bare monoclinic HfO2(001), ordered monolayer of the carboxylic acid C9H18O2 (R-COOH → RCOO* + H*, R = octyl, H* on a surface anion)
functional: rev-vdW-DF2
remark: this kind of calculation missed its lab check; at one density or more, includes a rearrangement of the surface
packing density with the lowest energy per molecule (out of 2.53 and 3.79): 2.53 molecules/nm²

pristine (100) surface of TiN, reaction H2 → H* + H* (on the surface's metal atoms), 1.16 nm² of surface per supercell
functional: rev-vdW-DF2//r2SCAN+rVV10
remark: r2SCAN+rVV10 missed its lab check on barriers
activation barrier (from the adsorbed state): 1.27 eV
transition-state energy (relative to the separated reactants): 1.16 eV

the Σ3 (55-7)/(-1-13)[1-10] asymmetric tilt grain boundary in fcc Au
functional: DFT-r2SCAN
remark: this method missed its lab check; a lower structure may exist; may depend on the cell's size
grain boundary energy: 0.27 J/m²
excess volume per area: 0.26 Å

C6H4NO2⁻ binding to [Cu(H2O)4]⁺ in water to give [Cu(C6H4NO2)(H2O)] with release of 3 H2O, ligand, in any protonation state: picolinate
functional: DLPNO-CCSD(T)/CBS//B3LYP-D4 plus ωB97M-V/SMD solvation with no outer waters
remark: the same calculation in ωB97M-V/SMD missed its lab check; the method's mean absolute error on like measurements is 9.5 log units; a structure keeps a stray imaginary mode
log10 of the binding constant at 25 °C: 14.6

nisbite (NiSb2), relaxed using the r2SCAN functional, c the shortest axis and b the longest
functional: r2SCAN + Boltzmann transport with a constant mean free path
remark: this method missed its lab check; the mean Hall coefficient's sign depends on the scattering that is assumed; the bands' parts of the mean Hall coefficient nearly cancel, so unequal scattering could change even its sign
ordinary weak-field Hall coefficient at 295 K (negative if electron-like) (field along a): -1.10 ×10⁻¹⁰ m³/C
ordinary weak-field Hall coefficient at 295 K (negative if electron-like) (field along b): 1.70 ×10⁻¹⁰ m³/C
ordinary weak-field Hall coefficient at 295 K (negative if electron-like) (field along c): -2.60 ×10⁻¹⁰ m³/C
ordinary weak-field Hall coefficient at 295 K (negative if electron-like) (averaged over directions): -0.668 ×10⁻¹⁰ m³/C

fourth transition state in the aqueous cleavage of the Ge-O bond of Ge(OH)F2-OGe(OH)3 (a cluster model of GeO2) by HCl, 3 further explicit waters, etchant at 1 mol/L, its parts already together, associative path; at this point: Ge-O breaks
functional: ωB97M-V/SMD//B3LYP-D4
intrinsic atomic orbital charge on the central Ge: 1.68 e
intrinsic atomic orbital charge on the leaving O: -0.85 e

free-standing defect-free H-phase MoS2 monolayer with one Ti adatom, at 2% biaxial tensile strain, where the adatom comes to rest
functional: r2SCAN+rVV10
Bader charge of Ti: 1.25 e
Hirshfeld moment of Ti: 2.01 μB
net spin moment: 4 μB
shortest Ti-S distance: 2.36 Å
shortest Ti-Mo distance: 2.97 Å

(100) AgCl surface, reaction Ag* + Cl* + SMe2(g) → Ag vacancy + AgCl(SMe2)(g) at a top Ag atom (originally bonded to 4 Cl), periodic surface cell, 1.81 nm² in area
functional: HSE06-D3(BJ)//r2SCAN+rVV10
remark: not checked against measurements; the whole slab distorted, so it may not be the real surface
overall reaction energy per atom removed: 1.50 eV